- AgVMoO5(TeO3) [P-1]: r2SCAN magnetic moment per atom 0.00 μB per atom
- CuTi3S6 [R3m]: r2SCAN (remark: the magnetic order is undecided) magnetic moment per atom 0.09 μB per atom
- YTe2 [C2/m]: r2SCAN magnetic moment per atom 0.00 μB per atom
- alpha-NaAlO2 [R-3m]: r2SCAN magnetic moment per atom 0.00 μB per atom
- orthorhombic Mg2 Ni1 Sc1 [Pmmm, orthorhombic]: r2SCAN magnetic moment per atom 0.00 μB per atom
- tetragonal Al5 Ge1 Ti2 [P-4m2, tetragonal]: r2SCAN magnetic moment per atom 0.00 μB per atom
- orthorhombic Li2 Mg3 N10 W5 [Cmcm, orthorhombic]: r2SCAN magnetic moment per atom 0.00 μB per atom
- tetragonal Ca5 Si3 [I4/mcm, tetragonal]: r2SCAN magnetic moment per atom 0.00 μB per atom
- cubic Al6 O13 Sr4 [I-43m, cubic]: r2SCAN+rVV10 magnetic moment per atom 0.00 μB per atom
- tetragonal Ca1 Pt8 Zn23 [P4/mmm, tetragonal]: PBEsol magnetic moment per atom 0.00 μB per atom
- tetragonal Au4 Hf5 [I4/mmm, tetragonal]: r2SCAN (remark: the magnetic order is undecided) magnetic moment per atom 0.00 μB per atom
- cubic Ca1 Ni5 [F-43m, cubic]: r2SCAN magnetic moment per atom 0.52 μB per atom
- orthorhombic F4 Li2 Zn1 [Cmmm, orthorhombic]: r2SCAN magnetic moment per atom 0.00 μB per atom
- orthorhombic Ag2 Pd1 Te1 [Cmcm, orthorhombic]: r2SCAN magnetic moment per atom 0.00 μB per atom
- rhombohedral Cd3 O4 Zn1 [R-3m, rhombohedral]: r2SCAN+rVV10 magnetic moment per atom 0.00 μB per atom
- tetragonal Hf2 N2 Po1 [I4/mmm, tetragonal]: r2SCAN magnetic moment per atom 0.00 μB per atom